Computed values

* crystal of GaSb grown at anion share 1 and a temperature of 700 °C, with beryllium doping of 10^20.04 per cm³: HSE (33% exact exchange) defect energies in mass action (remark: in holes, at the solubility limit) log10 of the doping limit per cm³ 20.12
* Pd3Te2(110) surface in Cmcm, No. 63, alternative termination: r²SCAN surface energy 0.55 J/m2
* Rb2Zn3O4 in C2/c, No. 15: HSE theoretical band gap 3.20 eV
* Ho2Ni2In in Cmmm, interstitial H: r²SCAN (remark: 4f moments left out) binding energy of one added H atom 0.39 eV, volume that one added H atom takes up 3.0 Å³, change of the cell's net moment with one H atom added 0.00 μB
* Li2AuGe in F-43m, No. 216: GGA-PBE density 7.75 g/cm³, energy above competing phases -41 meV/atom, cohesive energy 2.99 eV/atom, states at Fermi level 0.26 per eV per atom
* TmCu2ScS4 in P2/m: r²SCAN (remark: 4f levels left out) theoretical least direct gap 1.40 eV
* LiBiO2 in C2/c, No. 15: DD-r²SCANH with spin-orbit coupling theoretical band gap 2.94 eV
* Th2SbO2 in I4/mmm, No. 139: r²SCAN largest atomic moment 0.13 μB, magnetisation 0.11 T, size of the spin polarisation at Fermi level 83 %, lead of parallel spins over the best other order 131 meV per magnetic atom
* HoIrSi3(100) surface in I4mm, No. 107: r²SCAN work function 4.35 eV
* Ba2PtH6 in I4/mmm, No. 139: r²SCAN density 5.90 g/cm³, energy above competing phases 81 meV/atom, cohesive energy 3.23 eV/atom
* NaAlGe3O8 in P1, No. 1: r²SCAN density 4.94 g/cm³, cohesive energy 5.14 eV/atom
* CePdBi(0001) surface in P63/mmc, No. 194: r²SCAN+rVV10 surface energy 1.15 J/m2
* chabazite-type SiO2 at 2 bar and 270 K: PBE-D3(BJ) energy above the quartz form 14.2 kJ/mol per T
* crystal of MoS2 grown at anion share 0 and a temperature of 700 °C, with niobium doping of 10^19 per cm³: r²SCAN (remark: in holes, at the solubility limit) log10 of the doping limit per cm³ 19.73
* Y5AgSn2 in Cmcm, No. 63: r²SCAN formation energy -0.62 eV/atom
* Cs2CaHf11N16 in P-3m1, No. 164, ISPIN = 1: r²SCAN density 8.84 g/cm³, cohesive energy 6.72 eV/atom
* diamond (C) containing 10^19.4 B atoms/cm³, synthesized in 10^−1 bar of hydrogen at 1700 °C and subsequently heat-treated at 600 °C: HSE (25% exact exchange, 33% in cubic BN) defect energies in mass action (remark: hydrogen from H2 or its compound with the anion, whichever gives it the lower chemical potential) log10 of the holes per cm³ 17.72, log10 of the solubility per cm³ 19.82, supersaturation -0.301 eV
* KZnSb in P63/mmc, No. 194: r²SCAN+rVV10 magnetic moment 0.00 μB/atom
* Ti5Sn3H8 in P4/mmm, No. 123: r²SCAN density 5.53 g/cm³, energy above competing phases 31 meV/atom, cohesive energy 3.67 eV/atom, states at Fermi level 0.36 per eV per atom
* AcGaGe(112) surface in I-4m2, No. 119: r²SCAN surface energy 0.76 J/m2
* ZrCuAs2 in P4/nmm, No. 129: the learned potential PET-MAD, at its own relaxed structure and not DFT's volume in a learned potential, at its own relaxed structure 16.92 Å³ per atom, formation energy in a learned potential, at its own relaxed structures -0.708 eV per atom, energy above rivals in a learned potential, at its own relaxed structures 15 meV per atom
* CaRh2Si2(001) surface in I4/mmm, No. 139, alternative termination: r²SCAN work function 2.42 eV
* V3B2 in P4/mbm, No. 127: r²SCAN density 5.93 g/cm³, energy above competing phases -61 meV/atom, cohesive energy 6.08 eV/atom, states at Fermi level 0.31 per eV per atom [experiment: density 5.6 g/cm³ (U3Si2 type)]
* Sc3BBi in Pm-3m, No. 221: r²SCAN+rVV10 volume 20.2 Å³/atom